Simulation summary

compound  symmetry  case  method  result
tetragonal magnesium sulphate  No. 141  -  PBEsol  wavenumber of the lowest-lying optical phonon at the Brillouin zone centre (negative if imaginary) 99.04 cm-1; directionally averaged lattice thermal conductivity κ<sub>L</sub> at 300 K 3.547 W m⁻¹ K⁻¹; κ<sub>L</sub> (⊥ c, 300 K) 3.390 W m⁻¹ K⁻¹; lattice thermal conductivity in the c direction at 300 K 3.862 W m⁻¹ K⁻¹; κ<sub>l</sub>,avg (300 K, no isotope scattering) 3.573 W m⁻¹ K⁻¹
tetragonal FePt<sub>2</sub>Ni  No. 123  -  PBEsol  wavenumber of the lowest-lying optical phonon at the Brillouin zone centre (negative if imaginary) 103.3 cm-1
hexagonal NaCaLuH<sub>6</sub>  No. 174  -  HSE06  wavenumber of the lowest-lying optical phonon at the Brillouin zone centre (negative if imaginary) 35.69 cm-1
tetragonal Ti<sub>4</sub>As<sub>5</sub>  No. 87  -  HSE06  wavenumber of the lowest-lying optical phonon at the Brillouin zone centre (negative if imaginary) 102.7 cm-1
trigonal Cd<sub>2</sub>Zn<sub>4</sub>S<sub>3</sub>Se<sub>3</sub>  No. 156  under biaxial strain of +1% in the (10-10) plane, other dimensions fixed  PET-OMAD-S (machine-learned potential)  wavenumber of the lowest-lying optical phonon at the Brillouin zone centre (negative if imaginary) 28.70 cm-1
monoclinic LaYTa<sub>2</sub>O<sub>8</sub>  No. 3  -  PBEsol  wavenumber of the lowest-lying optical phonon at the Brillouin zone centre (negative if imaginary) 107.8 cm-1; direction-averaged optical dielectric constant 4.730; zero-frequency electronic refractive index (directional average) 2.175
hexagonal Ni<sub>3</sub>Sn  No. 194  under biaxial strain of +1.6% in the (0001) plane, other dimensions fixed  PBEsol  wavenumber of the lowest-lying optical phonon at the Brillouin zone centre (negative if imaginary) 95.53 cm-1
matlockite-type SrFI  -  -  PBEsol  wavenumber of the lowest-lying optical phonon at the Brillouin zone centre (negative if imaginary) 57.45 cm-1; direction-averaged optical dielectric constant 3.654; directionally averaged lattice thermal conductivity κ<sub>L</sub> at 300 K 2.170 W m⁻¹ K⁻¹; κ<sub>L</sub> (⊥ c, 300 K) 2.961 W m⁻¹ K⁻¹; lattice thermal conductivity in the c direction at 300 K 0.588 W m⁻¹ K⁻¹; κ<sub>l</sub>,avg (300 K, no isotope scattering) 2.171 W m⁻¹ K⁻¹
tetragonal CaAuAgGe<sub>2</sub>  No. 119  -  r2SCAN  wavenumber of the lowest-lying optical phonon at the Brillouin zone centre (negative if imaginary) 47.30 cm-1
Ca2SbBr  P4/mmm  -  AM05  wavenumber of the lowest-lying optical phonon at the Brillouin zone centre (negative if imaginary) 54.94 cm-1
cubic HfCu<sub>4</sub>Au  No. 216  -  PBEsol  wavenumber of the lowest-lying optical phonon at the Brillouin zone centre (negative if imaginary) 102.6 cm-1; λ<sub>e</sub>-ph 0.481; electronic MFP λ<sub>e</sub> (T = 300 K) 4.254 nm
high-pressure clinoenstatite (MgSiO3)  C2/c  -  PBEsol  wavenumber of the lowest-lying optical phonon at the Brillouin zone centre (negative if imaginary) 160.4 cm-1